DFT results

PH3 adsorbed on fluorinated bixbyite Y2O3(111), with 3.1 bridging F per nm² (coverage 0.52 per nm², intact) was studied in r²SCAN+rVV10, where its shortest bond from adsorbate P to surface Y equals 3.08 angstrom and its largest change in phosphorus-hydrogen bond length on adsorption equals -0.009 angstrom.